| Formula | Symmetry | Case | Functional | Remark | Result |
|---|---|---|---|---|---|
| KAgO2 | Pmmm | - | LDA (VWN) | - | hole mass (harmonic mean over directions) 1.873 m_e |
| ordered ZnSe<sub>0.1</sub>S<sub>0.1</sub>Te<sub>0.8</sub> | C222, #21 | - | DFT-PBEsol | - | calculated band gap 1.1 eV |
| TiSnS<sub>2</sub>Se<sub>2</sub> | C2/m, #12 | +1.6% biaxial strain in the (100) plane, other dimensions held | r²SCAN+rVV10 | - | density of states within about 0.2 eV of the Fermi level 0.203 states/eV per atom; energy relative to the unstrained cell 5.263 meV/atom; mean in-plane stress, positive in tension 2.192 GPa |
| AsRhF<sub>6</sub> | R-3, #148 | - | SevenNet-l3i5 (machine-learned potential) | - | formation energy -1.8 eV/atom |
| intermetallic Ti<sub>2</sub>TaRu<sub>3</sub> | Cmmm, #65 | - | DFT (r2SCAN) | - | volume 15 Å³/atom |
| Fe<sub>5</sub>Si (iron silicide) | P-3m1, #164 | +1% biaxial strain in the (0001) plane | r²SCAN+rVV10 | doubtful | energy relative to the unstrained cell 2.520 meV/atom; mean in-plane stress, positive in tension 3.612 GPa |
| Ti<sub>3</sub>AsO<sub>2</sub> | P-3m1, #164 | - | DFT-PBEsol | - | density of states within about 0.2 eV of the Fermi level 0.800 states/eV per atom |
| HfZr3Mo2Ge4 | Amm2 | - | DFT (r2SCAN) | - | lattice constant a 3.816 Å; lattice constant b 9.641 Å; lattice constant c 9.632 Å; density 8.758 g/cm³; mean distance to the nearest neighbour 2.617 Å |
| ZrTaI6 | P-31m | - | r²SCAN+D3(BJ) | doubtful: a missing or small moment may come from starting with too little spin, or none | formation energy -1.0 eV/atom |
| MgHg5SeTe5 | P3m1 | - | PET-OMat-S (machine-learned potential) | - | lowest optical phonon at the zone centre (negative if imaginary) 15.73 cm⁻¹ |
| ZrTi<sub>2</sub>Se<sub>6</sub> (zirconium titanium selenide) | C2/m, #12 | +1% biaxial strain in the (001) plane | r²SCAN+D3(BJ) | - | lattice constant a 16.39 Å; lattice constant b 3.667 Å; lattice constant c 7.498 Å; density 5.080 g/cm³; mean distance to the nearest neighbour 2.566 Å; shortest distance from Se to its first shell of neighbours 2.528 Å |
| Zr3TiAs4 | P3m1 | at 5 GPa | OFR2 | - | density of states within about 0.2 eV of the Fermi level 0.349 states/eV per atom |
| Na<sub>4</sub>Co<sub>3</sub>IrTe<sub>8</sub> (sodium cobalt iridium telluride) | R-3m, #166 | - | DFT-PBEsol | without LO-TO splitting | highest zone-center phonon frequency 248 cm-1 |
| SiCl3 | R-3 | +1.5% shear strain between [1-100] and [11-20] | HSE06+BSE | - | binding energy of the lowest direct exciton 2.077 eV; energy of the lowest bright exciton 4.444 eV; refractive index at 589 nm with excitons 1.755 |
| BaScGa<sub>2</sub>O<sub>6</sub> (barium scandium gallium oxide) | R-3, #148 | - | DFT-PBEsol | - | volume 15 Å³/atom |
| intermetallic CrIr<sub>3</sub> | P6<sub>3</sub>/mmc, #194 | - | DFT (r2SCAN) | - | calculated band gap 0.0 eV |